DFT results

When MoPbF$_6$ [R$\bar{3}$, no. 148] is calculated with CHGNet 0.3.0 (machine-learned potential), the modulus of rigidity (Hill average) is 11.44 GPa, the Hill-averaged Young's modulus is 25.95 GPa, the elastic stiffness constant C$_{11}$ is 23.51 GPa, the elastic stiffness constant C$_{12}$ is -2.28 GPa, the elastic stiffness constant C$_{13}$ is 11.46 GPa and the elastic stiffness constant C$_{33}$ is 29.11 GPa.
When AlGaRh$_2$Zr$_2$ [P$\bar{6}$m2, no. 187] is calculated with MACE-MPA-0 (machine-learned potential), the modulus of rigidity (Hill average) is 41.45 GPa, the Hill-averaged Young's modulus is 113.4 GPa, the elastic stiffness constant C$_{11}$ is 247.5 GPa, the elastic stiffness constant C$_{12}$ is 148.0 GPa, the elastic stiffness constant C$_{13}$ is 100.0 GPa and the elastic stiffness constant C$_{33}$ is 159.1 GPa.